Calculated properties

compound; space group; system; method; remark; result
AbbA AcB-stacked PtSSe/GaS heterobilayer with PtSSe on top, ordered Se-Pt-S from the bottom; -; stacking listed bottom to top, anions in uppercase, layers strained to a common in-plane lattice constant; rev-vdW-DF2; not checked against measurements; electrostatic potential offset between vacuum plateaus (top minus bottom) -782.7 mV
magnesium-doped wurtzite BeO (16.7% of cation sites); -; zero stress, single Be40Mg8O48 SQS, lowest-energy unconstrained switching path found, 48 f.u. reversed; HSE06 on r²SCAN+rVV10 geometries; not checked against measurements; ferroelectric switching barrier 35.4 meV per formula unit
amorphous InZnO_x (In/Zn = 5/1); -; "In atom (bonded to 4 O; 3.85 Å from the defect) at interstitial H (charge +1; as a hydroxyl; nearest metals In at 2.6 Å, In at 2.8 Å, In at 2.9 Å, In at 2.9 Å and In at 3.1 Å)"; LAK on r²SCAN geometries; "such values missed their lab check, which had only other elements; a learned potential made the glass"; QCC C_Q for In-115 268 MHz
a single Ge adatom on Fe(100); -; -; transition-state theory on r²SCAN+rVV10 with RPBE's prefactor; "this method missed its lab check on barriers; the prefactor is assumed, and may be tenfold off"; "kex per path, adatom ↔ surface atom (T = 25 °C) 1.2e-08 s⁻¹; kex per path, adatom ↔ surface atom (T = 100 °C) 0.00016 s⁻¹; kex per path, adatom ↔ surface atom (T = 250 °C) 7.6 s⁻¹; kex per path, adatom ↔ surface atom (T = 400 °C) 3000 s⁻¹"
gas-phase proton-transfer reaction GeCl2I2 + HI → GeClI3 + HCl; -; -; PW6B95-D3(BJ)//ωB97X-D3(BJ); -; enthalpy of reaction at 298 K -12.5 kJ/mol
amorphous InZnO_x (In/Zn = 1/2); -; "O atom (bonded to 4 Zn; 3.31 Å from the defect) at an O vacancy (charge 0; the missing O was bonded to 5 Zn; nearest metals Zn at 1.7 Å, Zn at 1.8 Å, Zn at 2.0 Å, Zn at 2.1 Å and Zn at 2.5 Å)"; r²SCAN; "such values missed their lab check; a learned potential made the glass; it may ionize in a larger cell"; "¹⁷O QCC (C_Q) 2.49 MHz; quadrupolar asymmetry parameter ηQ 0.47"
oxidation of the Si–C bond of the SiC or SiCO cluster model Si(OH)2F–CH2SiH3 by CH₃C(O)OOH (aq); -; microsolvated by 3 additional H2O, c(etchant) = 1 mol/L, oxidation in multiple steps; r²SCAN-D4/SMD//B3LYP-D4; this method missed its lab check; "ΔG of the reactant complex vs. separated reactants (25 °C) 12.2 kJ/mol; ΔG(separated reactants → intermediate adduct) at 25 °C 51.4 kJ/mol; Gibbs energy of the second transition state relative to the separated reactants, C–O forms, Si–C breaks, O–O breaks and H transfer, 25 °C 88.4 kJ/mol; G(product complex) − G(separated reactants) at 25 °C -294.3 kJ/mol"
sapphire (aluminum(III) oxide); -; H interstitial next to Ca at the Al position, defect charge of 0; r²SCAN; -; "Bader partial charge q on one aluminum atom lying 2.7 Å from the defect center 2.51 e; Bader partial charge q on one oxygen atom lying 2.7 Å from the defect center -1.66 e; Bader partial charge q on one oxygen atom lying 2.8 Å from the defect center -1.62 e; Bader partial charge q on one oxygen atom lying 3.3 Å from the defect center -1.67 e; average Bader charge of 2 O atoms 3.4 Å from the defect center -1.65 e; Bader partial charge q on one aluminum atom lying 3.8 Å from the defect center 2.51 e"
(101)-oriented alpha-cristobalite SiO2 with a silanol number of 4.9 OH/nm2 (all single silanols); -; "reaction O-H* + O-Zr(NMe2)3* → (O)2Zr(NMe2)2* + HNMe2 (later ligand exchange; following O-H* + Zr(NMe2)4 → O-Zr(NMe2)3* + HNMe2; the grafted Zr is bonded to one O and one OH of the surface), periodic cell with a 1.63 nm² cross section"; r²SCAN+rVV10; the starting surface has a lower form; "TS bond length of the new H-N bond 1.38 angstrom; TS bond length of the new Zr-O bond 3.56 angstrom; TS bond length of the scissile O-H bond 1.14 angstrom; TS bond length of the scissile Zr-N bond 2.20 angstrom; lower limit for the imaginary reaction-coordinate frequency of the activated complex 374 1/cm"
SiFI2* → SiFI* + I* on Co/Si-terminated CoSi2(110); -; -; harmonic transition-state theory on optB88-vdW//rev-vdW-DF2; the same calculation in rev-vdW-DF2 missed its lab check on barriers; "lg(k_fwd/s⁻¹) at 200 °C 11.3; lg(k_fwd/s⁻¹) at 300 °C 11.5; lg(k_fwd/s⁻¹) at 400 °C 11.7; log₁₀(k_−1/s⁻¹), reverse step, per site with θ = 1 for each reacting adsorbate, T = 300 °C 10.2"
an adatom of Cr on free-standing monolayer 1T-HfS2; -; -; HSE; -; "thermodynamically stable charge state with the Fermi level at mid-gap 1 e; maximum stable charge state 2 e; most negative thermodynamically stable charge 0.00 e"
a free-standing (101) film of 6 cation layers cut from anatase (I41/amd) TiO2; -; 2×1 cell, bare, doped with 2 Sm for Ti and 1 O vacancy per 39 Å² cell, dopants in the outermost cation layer; r²SCAN+rVV10; "not checked against measurements; the k-mesh can miss a band edge; 4f levels left out"; "ionisation potential of the dopant-side surface 6.14 eV; ionization energy (IE) on the side opposite the dopants 7.68 eV; χ (dopant-side surface) 3.48 eV; electron affinity (E_vac − EC), far face 5.02 eV; theoretical Eg (counting any surface states) 2.66 eV"
amorphous InGaO_x (In/Ga = 1/2); -; "Ga atom (bonded to 4 O; 3.55 Å from the defect) at an O vacancy (charge 0; the missing O was bonded to 3 Ga; nearest metals Ga at 1.5 Å, In at 2.2 Å, Ga at 2.8 Å, Ga at 2.9 Å and Ga at 3.4 Å)"; LAK on r²SCAN geometries; "such values missed their lab check; a learned potential made the glass; the sign means little, as η is near 1"; ⁷¹Ga quadrupole coupling C_Q (eQV_zz/h) -17.5 MHz
F-43m ZnTe with [Na_Zn] = 1.1×10²¹ cm⁻³ (6.25% of Zn sites); -; neutral dopants in a periodic supercell, lattice constants fixed at the undoped r2SCAN+rVV10 values, without SOC; LAK on r²SCAN geometries; not checked against measurements; "rigid-band EV − EF of the undoped host at the same hole density 0.252 eV; DOS(EF) of the pristine host under equivalent rigid-band hole doping 7e+21 per eV per cm³"
an extra S atom in amorphous Ru50Ta50; -; in one cell, at the highest saddle of the easiest endless path, with nearby atoms Ru 2.15, Ru 2.21, Ta 2.37, Ru 2.38, Ta 2.52, Ta 2.55, Ta 2.71 Å away, without zero-point energy; RPBE on rescaled r²SCAN geometries; "not checked against measurements; the chain of hops may not join up in DFT; for H in metallic glasses such barriers are mostly above the measured ones; a learned potential made the glass"; "permeability activation energy EΦ per atom referenced to ³S2(g) 0.55 eV; diffusion activation energy 2.12 eV"
baddeleyite-type hafnium(IV) oxide; -; Sn at the Hf position next to Sn at the Hf position, charge +1, spin 1/2, about C1 symmetry, nucleus: Sn with 7 O at 2.03 to 2.36 Å, part of the defect, 2.17 Å from the atom with the most spin; r²SCAN on HSE06 geometries; the isotropic part lacks core polarization; "isotropic component of the tin-119 hyperfine tensor 139 MHz; anisotropic ¹¹⁹Sn hyperfine coupling constant b (A∥ = a + 2b) 4.63 MHz"
anatase titanium(IV) oxide; I41/amd; Ti vacancy, N↑ − N↓ equivalent to 1 μB at q = -3 and 0 μB at q = -4; r²SCAN; "one charge is never the lowest (negative U); the host also self-traps holes; from an extrapolated curve; such barriers missed their lab check, and real ones can be far lower"; "classical hole capture barrier at charge -4 from the configuration coordinate diagram 0.07 eV; ΔEb for h⁺ capture (Marcus), initial charge state -4 0.10 eV"
alpha-gallium sesquioxide; R-3c; Au interstitial, optimal growth conditions for doping, Au at 0 eV on a chemical-potential scale where the pure element is 0; r²SCAN with HSE06 band edges; "a lower state may be missing; the guest may have taken a host atom's site; not checked against measurements"; ΔEf(q = +2) with the Fermi energy at the VBM 2.27 eV
V_O near the SiO2/relaxed Si0.25Ge0.75(001) interface; -; 0.4 Å from interface 2 on the Si0.25Ge0.75 side, site with 2 Si neighbors; TASK; "one site in one model; shallow levels aren't counted"; stable charge state across the Si0.25Ge0.75 band gap 0.00 e
Ge(110), with one H on each top Ge atom; -; "etch step (*Ge)(*GeH)Ge(OH)2 + H2O(g) + H2O(g) → (*GeH)Ge(OH)3 + *GeH + H2O(g) (H2O breaking the Ge-Ge back bond, with a second H2O as the proton's relay; once the site has reacted with 1 H2O), 1.36 nm² cell"; r²SCAN+rVV10; its k-points omit Γ, so the gap may be too wide; "slab HOMO energy vs. vacuum before the reaction step -5.01 eV; vacuum-referenced lowest unoccupied eigenvalue of the slab prior to the step -2.98 eV; vacuum-aligned highest occupied level of the product slab, free of gaseous products -5.19 eV; lowest unoccupied eigenvalue of the reacted slab, referenced to the vacuum level, with no gas-phase products present -3.06 eV"
amorphous In-Ga oxide (In:Ga = 1:1); -; "Ga atom (bonded to 4 O; 2.49 Å from the defect) at interstitial H (charge -1; as a hydroxyl; nearest metals Ga at 2.3 Å, Ga at 2.5 Å, In at 2.5 Å, In at 3.2 Å and In at 3.2 Å)"; r²SCAN; "such values missed their lab check; a learned potential made the glass; metals trap two of the electrons, and in HSE06 such forms are almost never as stable as charge +1; includes a lasting rearrangement of the glass"; "⁷¹Ga quadrupole coupling C_Q (eQV_zz/h) 19.7 MHz; quadrupolar asymmetry parameter ηQ 0.47"
adsorbed CHCHCHCC splitting into adsorbed CHCHCH and C2 on the η2-CuAl(001) slab (Al/Cu-terminated, axes b < c < a); -; -; harmonic transition-state theory on r²SCAN+rVV10//rev-vdW-DF2; "the same calculation in rev-vdW-DF2 missed its lab check on barriers; the surface itself rearranges"; "lg(k_fwd/s⁻¹) at 200 °C 3.8; lg(k_fwd/s⁻¹) at 300 °C 5.5; lg(k_fwd/s⁻¹) at 400 °C 6.7; log₁₀(k_−1/s⁻¹), reverse step, per site with θ = 1 for each reacting adsorbate, T = 300 °C 5.3"
amorphous In-Ga-Zn-O (In:Ga:Zn = 1:4:1); -; metal atom (of those within 4 Å) whose 1s level changes most at interstitial H (charge +1); HSE06 ΔSCF on r²SCAN geometries; "not checked against measurements; a learned potential made the glass; without the cell's charged background, about 0.2 eV higher per unit of positive charge; some sites include a lasting rearrangement of the glass"; "Ga 2p core-level shift (CLS) averaged over 24 Ga sites and referenced to the mean Ga binding energy in the defect-free film 0.28 eV; lowest Ga 2p chemical shift from the mean gallium binding energy in the defect-free film (24 sites where the atom is gallium) -0.27 eV; highest Ga 2p core-level shift among 24 Ga sites, relative to the mean Ga 2p binding energy of the defect-free film 0.65 eV; average Ga 2p chemical shift for gallium bonded to 4 O (15 sites, relative to the mean gallium binding energy in the defect-free film) 0.34 eV; average Ga 2p chemical shift for gallium bonded to 5 O (9 sites, relative to the mean gallium binding energy in the defect-free film) 0.18 eV; Zn 2p core-level shift (CLS) averaged over 5 Zn sites and referenced to the mean Zn binding energy in the defect-free film 0.40 eV"
zinc-blende Si0.5Ge0.5; F-43m; O interstitial next to Ga at the Si position, an ordered alloy, charge -1, Cs symmetry, local vibrational mode: the 2nd highest of 3; r²SCAN; -; "harmonic ¹⁶O → ¹⁸O isotope shift for the defect O atom -11.4 1/cm; ²⁸Si→³⁰Si isotope shift of the harmonic frequency for one Si atom 1.61 Å from the defect's O -6.9 1/cm"